First-principles data

With HSE06, we obtain for TiSbPoO6 (P312) a largest absolute integrated magnetization in any Ti atomic sphere of 0.60 μ_B.
Calculations on Li4TaVO6 (C2) with r²SCAN+U yield a ⟨q_Bader⟩(Li) of 0.90 e, a ⟨q_Bader⟩(Ta) of 2.94 e, a ⟨q_Bader⟩(V) of 1.90 e and a ⟨q_Bader⟩(O) of -1.41 e.
Calculations on MnInAlS4 (I-4) with r2SCAN yield a formation energy of -1.04 eV per atom.
With r²SCAN+U, we obtain for V4O5F7 (P1) a spacing between the uppermost valence band and the next one of like spin of 0.12 eV.
With r2SCAN, we obtain for La2MgAu4Sn (P-3m1) a ⟨q_Bader⟩(La) of 1.63 e, a ⟨q_Bader⟩(Mg) of 1.50 e, a ⟨q_Bader⟩(Au) of -1.19 e and a ⟨q_Bader⟩(Sn) of 0.01 e.
With r2SCAN, we obtain for BaAu4In2Al (R-3m) a L* of 86, an a* value of -3, a CIELAB b* of -2 and a CIELAB chroma C* of 3.
Calculations on AgTe5 (Cmcm) with r²SCAN+rVV10 yield a free-carrier plasma energy without interband screening of 5.51 eV, a lowest principal unscreened plasma frequency of 4.69 eV, a ħω of the lowest plasmon of 16.92 eV, a quasi-static Q_LSPR (−ε1/ε2) at 633 nm of 1.4, an opaque-surface solar absorptance α_sol of 18 % and a visible transmittance T_vis at a film thickness of 10 nm of 23 %.
Calculations on Hf2RuIn (P4/mmm) with r2SCAN yield a Drude plasma frequency of 3.88 eV, a Fermi velocity vF (rms) of 4.21 ×10⁵ m/s, an electrical resistivity times electron MFP of 14.4 ×10⁻¹⁶ Ω m², a minimum plasma frequency of 3.60 eV, a ħω_p (max) of 4.38 eV and a product of resistivity and electron mean free path along the most favourable axis of 12.1 ×10⁻¹⁶ Ω m².